When an O atom (bonded to 3 In and 1 Ga; 3.64 Å from the defect) at interstitial H (charge -1; as H on metal; nearest metals Ga at 1.7 Å, In at 2.2 Å, In at 2.8 Å, Ga at 2.9 Å and Ga at 3.1 Å) in amorphous In-Ga oxide (In:Ga = 2:1) is calculated with r²SCAN (remark: such values missed their lab check; a learned potential made the glass; the structure isn't a minimum in HSE06; usually not the lowest form at this charge), the electric quadrupole coupling constant C_Q of the O-17 nucleus is -3.40 MHz and the ηQ is 0.77.

When an O atom (bonded to 2 In and 1 Ga; 2.85 Å from the defect) at interstitial H (charge -1; as H on metal; nearest metals In at 2.0 Å, In at 2.0 Å, Zn at 2.6 Å, Zn at 3.0 Å and Ga at 3.2 Å) in a-In–Ga–Zn–O with cation ratio In:Ga:Zn = 5:1:3 is calculated with r²SCAN (remark: such values missed their lab check; a learned potential made the glass; usually not the lowest form at this charge; the sign means little, as η is near 1), the electric quadrupole coupling constant C_Q of the O-17 nucleus is -2.99 MHz and the ηQ is 0.99.

We ran LAK on r2SCAN geometries on an O atom (bonded to 2 Ga and 1 Zn; 3.46 Å from the defect) at an O vacancy (charge 0; the missing O was bonded to 1 Ga and 2 Zn; nearest metals Ga at 1.5 Å, Zn at 1.6 Å, Zn at 2.5 Å, Ga at 3.2 Å and Ga at 3.5 Å) in amorphous Ga-Zn oxide (Ga:Zn = 5:1) (remark: such values missed their lab check; a learned potential made the glass) and found that its electric quadrupole coupling constant C_Q of the O-17 nucleus is 4.54 MHz.

We ran r²SCAN on an O atom (bonded to 3 Ga; 2.88 Å from the defect) at an O vacancy with two H 4.0 and 5.8 Å away (charge +2; as one H on metal and a hydroxyl; the missing O was bonded to 3 Ga; the metals nearest to the vacant site are Ga at 2.1 Å, Ga at 2.2 Å, Ga at 2.6 Å, Ga at 2.8 Å and Ga at 3.0 Å) in amorphous In-Ga-O with In:Ga = 1:5 (remark: such values missed their lab check; a learned potential made the glass; includes a lasting rearrangement of the glass) and found that its electric quadrupole coupling constant C_Q of the O-17 nucleus is 6.72 MHz and its ηQ is 0.15.

When an O atom (bonded to 4 In; 3.17 Å from the defect) at an O vacancy holding two H (charge +2; as one H on metal and a hydroxyl; the missing O was bonded to 3 In; nearest metals In at 2.0 Å, In at 2.1 Å, In at 2.3 Å, Zn at 3.4 Å and In at 3.6 Å) in amorphous In-Zn-O with In:Zn = 5:1 is calculated with r²SCAN (remark: such values missed their lab check; a learned potential made the glass), the electric quadrupole coupling constant C_Q of the O-17 nucleus is 1.72 MHz and the ηQ is 0.83.

When an O atom (bonded to 3 In and 1 Ga; 2.66 Å from the defect) at interstitial H (charge +1; as a hydroxyl; nearest metals Ga at 2.2 Å, In at 2.6 Å, In at 2.6 Å, In at 2.7 Å and In at 2.7 Å) in amorphous In-Ga-O with In:Ga = 3:1 is calculated with r²SCAN (remark: such values missed their lab check; a learned potential made the glass), the electric quadrupole coupling constant C_Q of the O-17 nucleus is 2.72 MHz and the ηQ is 0.48.

When an O atom (bonded to 4 In; 3.28 Å from the defect) at an O vacancy (charge 0; the missing O was bonded to 2 In and 2 Ga; nearest metals Ga at 1.5 Å, In at 1.8 Å, In at 2.2 Å, Ga at 2.5 Å and Ga at 3.7 Å) in amorphous In-Ga oxide (In:Ga = 1:2) is calculated with HSE06 on r2SCAN geometries (remark: such values missed their lab check; a learned potential made the glass), the electric quadrupole coupling constant C_Q of the O-17 nucleus is -3.21 MHz.

We ran r²SCAN on an O atom (bonded to 1 In and 2 Ga; 3.39 Å from the defect) at interstitial H (charge -1; as a hydroxyl; nearest metals Ga at 2.4 Å, Ga at 2.6 Å, Zn at 2.7 Å, Ga at 2.8 Å and In at 3.0 Å) in amorphous In-Ga-Zn oxide (In:Ga:Zn = 1:4:1) (remark: such values missed their lab check; a learned potential made the glass; it may ionize in a larger cell; metals trap two of the electrons, and in HSE06 such forms are almost never as stable as charge +1) and found that its electric quadrupole coupling constant C_Q of the O-17 nucleus is 5.62 MHz and its ηQ is 0.39.

We ran LAK on r2SCAN geometries on an O atom (neighbours Ga at 1.84 Å (which has 4 O), Ga at 1.85 Å (4 O), Zn at 1.93 Å (4 O); 3.76 Å from the defect) at an O vacancy (charge +2; the missing O was bonded to 2 Ga and 1 Zn; nearest metals Ga at 1.9 Å, Zn at 2.0 Å, Ga at 2.7 Å, Ga at 3.3 Å and Zn at 3.4 Å) in amorphous Ga-Zn oxide (Ga:Zn = 1:1) (remark: such values missed their lab check; a learned potential made the glass) and found that its electric quadrupole coupling constant C_Q of the O-17 nucleus is 3.79 MHz and its ηQ is 0.08.

When an O atom (bonded to 3 In; 2.83 Å from the defect) at an O vacancy (charge 0; the missing O was bonded to 4 In; nearest metals In at 1.9 Å, In at 2.0 Å, In at 2.4 Å, In at 2.5 Å and In at 3.6 Å) in In2O3 with an amorphous structure is calculated with HSE06 on r2SCAN geometries (remark: such values missed their lab check; a learned potential made the glass; it may ionize in a larger cell), the electric quadrupole coupling constant C_Q of the O-17 nucleus is 5.70 MHz.

When an O atom (bonded to 3 Zn; 2.81 Å from the defect) at an O vacancy holding two H (charge +2; as one H on metal and a hydroxyl; the missing O was bonded to 1 Ga and 3 Zn; nearest metals Ga at 1.8 Å, Zn at 1.9 Å, Zn at 2.5 Å, Ga at 3.2 Å and Zn at 3.2 Å) in amorphous Ga-Zn-O with Ga:Zn = 1:5 is calculated with r²SCAN (remark: such values missed their lab check; a learned potential made the glass), the electric quadrupole coupling constant C_Q of the O-17 nucleus is 3.31 MHz and the ηQ is 0.32.

We ran HSE06 on r2SCAN geometries on an O atom (bonded to 1 Ga and 3 Zn; 3.14 Å from the defect) at an O vacancy holding one H (charge +1; as H on metal; the missing O was bonded to 1 Ga and 3 Zn; nearest metals Ga at 1.9 Å, Zn at 2.0 Å, Zn at 2.5 Å, Zn at 2.6 Å and Zn at 3.5 Å) in amorphous Ga-Zn-O with Ga:Zn = 1:2 (remark: such values missed their lab check; a learned potential made the glass) and found that its electric quadrupole coupling constant C_Q of the O-17 nucleus is -3.56 MHz.

We ran r²SCAN on an O atom (bonded to 2 Ga and 2 Zn at 1.89 to 2.04 Å) in amorphous In-Ga-Zn oxide (In:Ga:Zn = 1:2:1) (defect-free, quenched sample 5) (remark: such values missed their lab check; a learned potential made the glass) and found that its electric quadrupole coupling constant C_Q of the O-17 nucleus is -1.87 MHz and its ηQ is 0.77.

When an O atom (bonded to 1 Ga and 2 Zn; 3.30 Å from the defect) at interstitial H (charge -1; as H on metal; nearest metals Ga at 1.7 Å, Zn at 2.2 Å, In at 2.2 Å, Zn at 2.8 Å and In at 3.1 Å) in a-In–Ga–Zn–O with cation ratio In:Ga:Zn = 1:1:2 is calculated with HSE06 on r2SCAN geometries (remark: such values missed their lab check; a learned potential made the glass; usually not the lowest form at this charge), the electric quadrupole coupling constant C_Q of the O-17 nucleus is 4.55 MHz.

We ran LAK on r2SCAN geometries on an O atom (bonded to 3 In; 2.47 Å from the defect) at interstitial H (charge -1; as H on metal; nearest metals In at 1.8 Å, In at 2.2 Å, In at 2.5 Å, Ga at 3.0 Å and Ga at 3.2 Å) in amorphous In-Ga-O with In:Ga = 1:1 (remark: such values missed their lab check; a learned potential made the glass; usually not the lowest form at this charge) and found that its electric quadrupole coupling constant C_Q of the O-17 nucleus is 4.34 MHz.

We ran r²SCAN on an O atom (bonded to 2 Ga and 1 Zn; 3.35 Å from the defect) at interstitial H (charge -1; as a hydroxyl; nearest metals Ga at 2.4 Å, Zn at 2.6 Å, Zn at 2.7 Å, Zn at 3.1 Å and Ga at 3.2 Å) in amorphous Ga-Zn oxide (Ga:Zn = 2:1) (remark: such values missed their lab check; a learned potential made the glass; metals trap two of the electrons) and found that its electric quadrupole coupling constant C_Q of the O-17 nucleus is 5.48 MHz and its ηQ is 0.58.

We ran HSE06 on r2SCAN geometries on an O atom (bonded to 3 In and 1 Zn; to 3 In without the defect; 2.27 Å from the defect) at interstitial H (charge -1; as a hydroxyl; nearest metals Zn at 2.4 Å, Zn at 2.6 Å, Ga at 2.7 Å, In at 2.7 Å and In at 3.0 Å) in amorphous In-Ga-Zn oxide (In:Ga:Zn = 3:2:1) (remark: such values missed their lab check; a learned potential made the glass; metals trap two of the electrons, and in HSE06 such forms are almost never as stable as charge +1; includes a lasting rearrangement of the glass; the sign means little, as η is near 1) and found that its electric quadrupole coupling constant C_Q of the O-17 nucleus is 2.12 MHz.

We ran r²SCAN on an O atom (bonded to 3 In and 1 Zn; 3.53 Å from the defect) at an O vacancy holding one H (charge +1; as H on metal; the missing O was bonded to 3 In and 1 Ga; nearest metals Ga at 1.9 Å, In at 2.2 Å, In at 2.3 Å, In at 2.7 Å and Zn at 3.0 Å) in a-In–Ga–Zn–O with cation ratio In:Ga:Zn = 3:1:2 (remark: such values missed their lab check; a learned potential made the glass) and found that its electric quadrupole coupling constant C_Q of the O-17 nucleus is -3.28 MHz and its ηQ is 0.15.

We ran HSE06 on r2SCAN geometries on an O atom (bonded to 4 In; 3.88 Å from the defect) at interstitial H (charge -1; as H on metal; nearest metals In at 1.9 Å, In at 2.0 Å, In at 2.7 Å, In at 2.9 Å and In at 3.5 Å) in a-In–Ga–Zn–O with cation ratio In:Ga:Zn = 4:1:1 (remark: such values missed their lab check; a learned potential made the glass; usually not the lowest form at this charge; the sign means little, as η is near 1) and found that its electric quadrupole coupling constant C_Q of the O-17 nucleus is 1.55 MHz.

We ran r²SCAN on an O atom (neighbours Ga at 1.84 Å (which has 4 O), Zn at 1.97 Å (3 O), In at 2.08 Å (4 O); 2.7 Å from the defect) at an O vacancy holding one H (charge +1; as H on metal; the missing O was bonded to 2 In and 1 Zn; nearest metals In at 2.0 Å, Zn at 2.1 Å, In at 2.1 Å, Zn at 2.9 Å and Ga at 3.6 Å) in a-In–Ga–Zn–O with cation ratio In:Ga:Zn = 2:1:2 (remark: such values missed their lab check; a learned potential made the glass) and found that its electric quadrupole coupling constant C_Q of the O-17 nucleus is 5.17 MHz and its ηQ is 0.66.

When an O atom (neighbours Zn at 1.89 Å (which has 3 O), Zn at 2.06 Å (4 O), Zn at 2.06 Å (4 O), In at 2.25 Å (5 O); 1.57 Å from the defect) at an O vacancy (charge +2; the missing O was bonded to 1 In and 3 Zn; nearest metals Zn at 2.1 Å, Zn at 2.1 Å, In at 2.5 Å, Zn at 2.8 Å and In at 3.3 Å) in amorphous In-Zn oxide (In:Zn = 1:3) is calculated with LAK on r2SCAN geometries (remark: such values missed their lab check; a learned potential made the glass), the electric quadrupole coupling constant C_Q of the O-17 nucleus is -1.19 MHz and the ηQ is 0.44.

We ran LAK on r2SCAN geometries on an O atom (bonded to 3 In and 1 Ga; 3.66 Å from the defect) at two interstitial H from a split H2 (charge 0; as one H on metal and a hydroxyl; the metals nearest to either H are Zn at 1.9 Å, In at 1.9 Å, Ga at 2.4 Å, In at 2.5 Å and Zn at 3.2 Å) in low-density a-InGaZnO4 model with ρ = 4.75 g·cm⁻³ (remark: such values missed their lab check; a learned potential made the glass) and found that its electric quadrupole coupling constant C_Q of the O-17 nucleus is -2.43 MHz.

When an O atom (bonded to 1 In, 1 Ga and 2 Zn; 3.37 Å from the defect) at an O vacancy holding two H (charge +2; as one H on metal and a hydroxyl; the missing O was bonded to 1 In, 2 Ga and 1 Zn; nearest metals Ga at 1.8 Å, Ga at 2.3 Å, In at 2.4 Å, Zn at 2.8 Å and Ga at 3.4 Å) in amorphous In-Ga-Zn oxide (In:Ga:Zn = 2:3:1) is calculated with r²SCAN (remark: such values missed their lab check; a learned potential made the glass), the electric quadrupole coupling constant C_Q of the O-17 nucleus is 0.99 MHz and the ηQ is 0.68.

We ran LAK on r2SCAN geometries on an O atom (bonded to 2 In and 1 Ga; 2.96 Å from the defect) at an O vacancy (charge 0; the missing O was bonded to 3 In and 1 Zn; nearest metals In at 1.9 Å, Zn at 2.3 Å, In at 2.4 Å, In at 2.5 Å and Zn at 2.8 Å) in a-In–Ga–Zn–O with cation ratio In:Ga:Zn = 2:1:3 (remark: such values missed their lab check; a learned potential made the glass; it may ionize in a larger cell) and found that its electric quadrupole coupling constant C_Q of the O-17 nucleus is 4.22 MHz.

We ran r²SCAN on an O atom (bonded to 3 In and 1 Ga at 1.90 to 2.41 Å) in a-In–Ga–Zn–O with cation ratio In:Ga:Zn = 10:1:1 (undefected host, quenched structure no. 6) (remark: such values missed their lab check; a learned potential made the glass; the sign means little, as η is near 1) and found that its electric quadrupole coupling constant C_Q of the O-17 nucleus is 2.34 MHz and its ηQ is 0.99.

We ran LAK on r2SCAN geometries on an O atom (bonded to 4 Zn; 3.16 Å from the defect) at interstitial H (charge -1; as H on metal; nearest metals In at 1.8 Å, In at 2.7 Å, Zn at 2.9 Å, In at 2.9 Å and Zn at 3.5 Å) in amorphous In-Zn oxide (In:Zn = 1:1) (remark: such values missed their lab check; a learned potential made the glass; the structure isn't a minimum in HSE06; usually not the lowest form at this charge; the sign means little, as η is near 1) and found that its electric quadrupole coupling constant C_Q of the O-17 nucleus is 2.15 MHz.

We ran r²SCAN on an O atom (bonded to 4 In; 2.59 Å from the defect) at an O vacancy (charge 0; the missing O was bonded to 3 In and 1 Zn; nearest metals In at 1.6 Å, Zn at 1.8 Å, In at 2.0 Å, In at 2.9 Å and In at 3.7 Å) in amorphous In-Zn-O with In:Zn = 2:1 (remark: such values missed their lab check; a learned potential made the glass; includes a lasting rearrangement of the glass) and found that its electric quadrupole coupling constant C_Q of the O-17 nucleus is 2.66 MHz and its ηQ is 0.66.

We ran r²SCAN on an O atom (bonded to 1 In and 3 Zn; 3.20 Å from the defect) at interstitial H (charge +1; as a hydroxyl; nearest metals Zn at 2.4 Å, In at 2.5 Å, In at 2.6 Å, In at 2.7 Å and In at 3.0 Å) in a-In–Ga–Zn–O with cation ratio In:Ga:Zn = 5:1:6 (remark: such values missed their lab check; a learned potential made the glass; the structure isn't a minimum in HSE06; the sign means little, as η is near 1) and found that its electric quadrupole coupling constant C_Q of the O-17 nucleus is 1.86 MHz and its ηQ is 0.92.

We ran HSE06 on r2SCAN geometries on an O atom (bonded to 1 In and 3 Zn; 3.59 Å from the defect) at an O vacancy holding one H (charge -1; as H on metal; the missing O was bonded to 2 In and 2 Zn; nearest metals Zn at 1.8 Å, Zn at 2.0 Å, In at 2.3 Å, In at 2.7 Å and Zn at 3.4 Å) in amorphous In-Zn-O with In:Zn = 1:5 (remark: such values missed their lab check; a learned potential made the glass; it may ionize in a larger cell; metals trap two of the electrons, and in HSE06 such forms are almost never as stable as charge +1) and found that its electric quadrupole coupling constant C_Q of the O-17 nucleus is 2.76 MHz.

We ran LAK on r2SCAN geometries on an O atom (bonded to 2 In and 3 Zn; 2.53 Å from the defect) at interstitial H (charge -1; as H on metal; nearest metals Zn at 1.6 Å, In at 1.9 Å, Zn at 2.1 Å, Zn at 2.6 Å and Zn at 3.2 Å) in amorphous In-Zn oxide (In:Zn = 1:2) (remark: such values missed their lab check; a learned potential made the glass; usually not the lowest form at this charge) and found that its electric quadrupole coupling constant C_Q of the O-17 nucleus is 1.11 MHz.

We ran HSE06 on r2SCAN geometries on an O atom (bonded to 1 In and 3 Zn at 1.96 to 2.11 Å) in a-In–Ga–Zn–O with cation ratio In:Ga:Zn = 1:3:6 (undefected host, quenched structure no. 7) (remark: such values missed their lab check; a learned potential made the glass) and found that its electric quadrupole coupling constant C_Q of the O-17 nucleus is 1.20 MHz.